Simulation summary

WAl5 (P6322), (10-10) slab, 4.2 Å film by LDA → WF 4.70 eV
ordered W0.5Mo0.5O3 (Pmc21), atomically thin sheet, 1 layer by rev-vdW-DF2 → calculated band gap E_g 1.16 eV
MnPSe3 (R-3), atomically thin sheet, 1 layer by r2SCAN+rVV10 (remark: not the ground state) → magnetic moment per atom 1.00 μ_B/atom
pyrite-type IrO2, (110) slab, 5.2 Å film by PBE (remark: doubtful: the cells may differ in a second way, such as a distortion that only some of them made, so their differences needn't come from the stated change) → WF 5.36 eV
KI, (001) slab, about 11 Å thick, with Cs for the outermost K by PBEsol → calculated band gap E_g 3.84 eV
IrCuAl2 (P4/mmm) by PBEsol → bulk elastic modulus 181 GPa
HfSSe (P3m1), Ta substituting for Hf, 1 in 9 by PBE (remark: doubtful) → cell spin magnetic moment 0.478 Bohr magnetons, largest local magnetic moment (spin contribution) 0.225 Bohr magnetons
In2GaSc3N6 (P31m) by rVV10 → harmonic mean of the directional hole effective masses 1.477 m0
ordered Hg0.5Zn0.5Te (P3m1), (11-20) slab, 4.4 Å film by PBE+D3 → electron affinity 3.27 eV
HfSnS4, (110) film, about 8 Å thick ({100} on the underlying cubic axes) by LDA → calculated band gap E_g 0.82 eV
Ta4RuNi (I422) by MACE-MPA-0 (machine-learned potential) → C44 67.23 GPa
ordered Ge1.5Si1.5N4 (R-3m) by BLYP → calculated widest gap in the density of states around E_F 1.586 eV, calculated electronic gap between occupied and empty levels 1.586 eV
MoRu (P-6m2), (11-20) slab, 5.5 Å film by PBEsol → specific surface energy 3.04 J/m^2
Mo3Al (Immm), (010) surface, 6.6 Å film by PBEsol → density of states N(E) averaged over approximately E_F ± 0.2 eV 0.891 states/eV per atom
TaNbWC3 (I4mm), (110) slab, 8.8 Å film by MS2 → density of states N(E) averaged over approximately E_F ± 0.2 eV 0.461 states/eV per atom
Ga2Al2SiO8 (C2/m) by HSE06@PBE → calculated widest gap in the density of states around E_F 5.329 eV, calculated electronic gap between occupied and empty levels 5.329 eV